First-principles data

Formula	Space group	Case	Functional	Remark	Result	observed
monoclinic sodium yttrium oxide	C2/c, monoclinic	-	r2SCAN meta-GGA	-	calculated width of the largest electronic gap close to E_F 5.075 eV; calculated HOMO-LUMO gap 5.075 eV	-
Br1 Po1 Rh1	-	neutral Rh vacancy (V_Rh) in a sheet, supercell size: 36 atoms	HISS	-	calculated width of the largest electronic gap close to E_F 1.272 eV; calculated HOMO-LUMO gap 1.272 eV; total magnetic moment per cell 1 μB; maximum spin magnetic moment on a single atom 0.395 μB	-
monoclinic Al2 Ga1 In1 N4	Pm, monoclinic	neutral Al vacancy (V_Al) (site 3 of 4), supercell size: 32 atoms	HSE06 hybrid DFT	doubtful: the cell, or its vacuum, may be too small for this result	calculated width of the largest electronic gap close to E_F 1.469 eV; calculated HOMO-LUMO gap 1.469 eV; total magnetic moment per cell 1 μB; maximum spin magnetic moment on a single atom 0.623 μB	-
monoclinic Al5 As2 Sb4 Si1	Cm, monoclinic	distant pair	HSE06 hybrid DFT	-	calculated width of the largest electronic gap close to E_F 0.303 eV; calculated HOMO-LUMO gap 0.000 eV	-
Rb2CdSnTe4	I-42m	neutral F interstitial, 32-atom cell	r2SCAN+rVV10	-	calculated width of the largest electronic gap close to E_F 1.134 eV; calculated HOMO-LUMO gap 0.000 eV	-
monoclinic Al2 Cl1 I1 Te2	Cm, monoclinic	-	RS-DDH	-	calculated width of the largest electronic gap close to E_F 3.222 eV; calculated HOMO-LUMO gap 3.222 eV	-
rhombohedral Ag1 I5 Na4	R-3m, rhombohedral	neutral I vacancy (V_I) (site 2 of 3), supercell size: 30 atoms	HSE06 hybrid DFT	-	calculated width of the largest electronic gap close to E_F 2.393 eV; calculated HOMO-LUMO gap 0.300 eV; total magnetic moment per cell 1 μB; maximum spin magnetic moment on a single atom 0.022 μB	-
monoclinic Mg2 Pb3 S3 Se2	Cm, monoclinic	neutral S vacancy (V_S) (site 1 of 3), supercell size: 30 atoms	HSE06 hybrid DFT	-	calculated width of the largest electronic gap close to E_F 0.649 eV; calculated HOMO-LUMO gap 0.649 eV	-
zinc-blende beryllium sulphide	F-43m, cubic	Be-site Sn (Sn_Be), substitution level 1/27	HSE06 hybrid DFT	-	calculated width of the largest electronic gap close to E_F 2.123 eV; calculated HOMO-LUMO gap 1.104 eV	undoped BeS (F-43m): band gap = 5.5 eV
monoclinic Al2 In1 N6 Sc3	Pm, monoclinic	Sc-site Ca (Ca_Sc) (site 2 of 3), substitution level 1/12	r2SCAN meta-GGA	-	calculated width of the largest electronic gap close to E_F 1.640 eV; calculated HOMO-LUMO gap 0.000 eV	-
wurtzite aluminum arsenide	-	neutral Al self-interstitial (Al_i), supercell size: 48 atoms	r2SCAN meta-GGA	-	calculated width of the largest electronic gap close to E_F 1.127 eV; calculated HOMO-LUMO gap 0.000 eV	undoped AlAs (zincblende, F-43m): band gap = 2.15 eV (298 K)
InPS3Se	P1	Te substituting for S (site 2 of 3), 1 in 18	HSE06 hybrid DFT	-	calculated width of the largest electronic gap close to E_F 2.939 eV; calculated HOMO-LUMO gap 2.939 eV	-